Simulation summary

- the Σ3 (44-5)/(-2-27)[1-10] asymmetric tilt grain boundary in fcc Ir: r2SCAN meta-GGA minimum Ir–Ir separation 2.52 angstrom